We ran PBE+D3(BJ) on Mo2 Se8 Ta1 W1 [P-6m2, no. 187] and found that its unit-cell edge length a is 3.317 Å, its unit cell dimension c is 25.39 Å, its density is 8.157 g/cm³, its nearest-neighbor distance averaged over all atoms is 2.547 Å, its shortest center-to-vertex distance in the Mo coordination polyhedron is 2.534 Å and its longest center-to-vertex distance in the Mo coordination polyhedron is 2.536 Å.

We ran DFT (PBEsol) on ordered Sn0.25Ge0.75Te [C2/m, no. 12] (under uniaxial strain of -1.6% in the [001] direction) and found that its unit-cell edge length a is 14.11 Å, its lattice constant b is 4.243 Å, its unit cell dimension c is 7.233 Å, its density is 6.585 g/cm³, its nearest-neighbor distance averaged over all atoms is 2.948 Å and its shortest center-to-vertex distance in the Ge coordination polyhedron is 2.922 Å.

We ran DFT (PBEsol) on Ba3Ti2SnO9 [Pmm2] and found that its unit-cell edge length a is 4.021 Å, its lattice constant b is 12.01 Å, its unit cell dimension c is 4.086 Å, its density is 6.483 g/cm³, its nearest-neighbor distance averaged over all atoms is 2.113 Å and its shortest center-to-vertex distance in the Sn coordination polyhedron is 2.011 Å.

We ran DFT (PBEsol) on Fe1 Ni1 [R-3m, no. 166] (+1.5% isotropic strain within the (0001) plane) and found that its unit-cell edge length a is 2.515 Å, its unit cell dimension c is 12.15 Å, its density is 8.578 g/cm³, its nearest-neighbor distance averaged over all atoms is 2.491 Å, its shortest center-to-vertex distance in the Ni coordination polyhedron is 2.491 Å and its longest center-to-vertex distance in the Ni coordination polyhedron is 2.515 Å. In the lab, unstrained Fe1 Ni1 (tetrataenite, P4/mmm) shows a density of 8.275 g/cm³ (calculated from cell).

When Ba1 Bi1 Hf1 Sb1 [R3m, no. 160] is calculated with DFT (PBE), the unit-cell edge length a is 4.412 Å, the unit cell dimension c is 23.89 Å, the density is 7.998 g/cm³ and the nearest-neighbor distance averaged over all atoms is 3.111 Å.

We ran DFT (r2SCAN) on Hf1 Ni2 O6 Ti1 [R3, no. 146] (-1.6% isotropic strain within the (0001) plane) and found that its unit-cell edge length a is 5.079 Å, its unit cell dimension c is 13.97 Å, its density is 7.021 g/cm³, its nearest-neighbor distance averaged over all atoms is 1.952 Å, its shortest center-to-vertex distance in the Ni coordination polyhedron is 2.009 Å and its longest center-to-vertex distance in the Ni coordination polyhedron is 2.120 Å.

We ran DFT (PBEsol) on ordered In0.5Ga1.5O3 [Cm, no. 8] (external pressure of 1.5 GPa) and found that its unit-cell edge length a is 11.27 Å, its lattice constant b is 3.095 Å, its unit cell dimension c is 6.489 Å, its density is 6.400 g/cm³, its nearest-neighbor distance averaged over all atoms is 1.914 Å and its shortest center-to-vertex distance in the Ga coordination polyhedron is 1.805 Å.

We ran DFT (PBEsol) on Co3 Rh3 Ru2 [P3m1, no. 156] and found that its unit-cell edge length a is 2.635 Å, its unit cell dimension c is 16.65 Å, its density is 11.40 g/cm³, its nearest-neighbor distance averaged over all atoms is 2.555 Å, its shortest center-to-vertex distance in the Co coordination polyhedron is 2.526 Å and its longest center-to-vertex distance in the Co coordination polyhedron is 2.635 Å.

When Hf1 Nb1 Si4 Ti2 [Pmm2, no. 25] (external pressure of 12 GPa) is calculated with DFT (PBE), the unit-cell edge length a is 3.588 Å, the lattice constant b is 7.525 Å, the unit cell dimension c is 4.302 Å, the density is 6.854 g/cm³, the nearest-neighbor distance averaged over all atoms is 2.588 Å and the shortest center-to-vertex distance in the Ti coordination polyhedron is 2.578 Å.

When CrSi2 [P6422] (at 3 GPa) is calculated with DFT (PBE), the unit-cell edge length a is 4.382 Å, the unit cell dimension c is 6.332 Å, the density is 5.117 g/cm³, the nearest-neighbor distance averaged over all atoms is 2.460 Å, the shortest center-to-vertex distance in the Cr coordination polyhedron is 2.462 Å and the longest center-to-vertex distance in the Cr coordination polyhedron is 2.533 Å. In the lab, CrSi2 (C40, P6222) at ambient pressure shows a = 4.42, c = 6.35 Å and a density of 4910 kg/m³, or 4.91 g/cm³.

We ran DFT (PBEsol) on Ge1 Mg2 O6 Si1 [Cc, no. 9] and found that its unit-cell edge length a is 9.514 Å, its lattice constant b is 8.908 Å, its unit cell dimension c is 5.087 Å, its density is 3.863 g/cm³, its nearest-neighbor distance averaged over all atoms is 1.752 Å and its lattice angle β of the conventional cell is 101.9 °.

When Co1 Ge2 Mn1 O6 [C2/c, no. 15] is calculated with PBE+U, the unit-cell edge length a is 9.918 Å, the lattice constant b is 9.187 Å, the unit cell dimension c is 5.334 Å and the lattice angle β of the conventional cell is 102.1 °.

When Be1 P2 S1 Sc2 [P-6m2, no. 187] (external pressure of 1.5 GPa) is calculated with DFT (r2SCAN), the unit-cell edge length a is 3.827 Å, the unit cell dimension c is 9.882 Å, the density is 2.556 g/cm³, the nearest-neighbor distance averaged over all atoms is 2.297 Å, the shortest center-to-vertex distance in the Sc coordination polyhedron is 2.546 Å and the longest center-to-vertex distance in the Sc coordination polyhedron is 2.794 Å.

When K4SbNiO5 [Cm] is calculated with PBE+U, the unit-cell edge length a is 10.33 Å, the lattice constant b is 6.530 Å, the unit cell dimension c is 7.645 Å and the lattice angle β of the conventional cell is 100.0 °.

When ordered Ni2Ge0.25Si0.75 [Imm2, no. 44] (external pressure of 6 GPa) is calculated with DFT (PBEsol), the unit-cell edge length a is 3.866 Å, the lattice constant b is 9.776 Å, the unit cell dimension c is 6.702 Å, the density is 8.214 g/cm³, the nearest-neighbor distance averaged over all atoms is 2.292 Å and the shortest center-to-vertex distance in the Ni coordination polyhedron is 2.204 Å.

We ran DFT (PBEsol) on rock-salt VC (external pressure of 3 GPa) and found that its unit-cell edge length a is 4.117 Å, its density is 5.994 g/cm³, its nearest-neighbor distance averaged over all atoms is 2.058 Å, its shortest center-to-vertex distance in the C coordination polyhedron is 2.058 Å, its longest center-to-vertex distance in the C coordination polyhedron is 2.058 Å and its ΔV/V0 is -0.906 %. When VC (Fm-3m) at ambient pressure is measured, the density is 5.77 g/cm³ (specific gravity). When VC (NaCl type, Fm-3m) at ambient pressure is measured, a = 4.169 Å (stoichiometric composition).